CsTlMnCl<sub>6</sub> [F-43m] by PBE+U => total magnetic moment per atom 0.0 Bohr magnetons per atom
La2Hf2Ta2N5 [P-3m1] by r2SCAN => total magnetic moment per atom 0.0 Bohr magnetons per atom
CaAlO(BO<sub>3</sub>) [Ccc2] by r2SCAN => total magnetic moment per atom 0.0 Bohr magnetons per atom
LaMoN3 [Pbcm] by r2SCAN => total magnetic moment per atom 0.0 Bohr magnetons per atom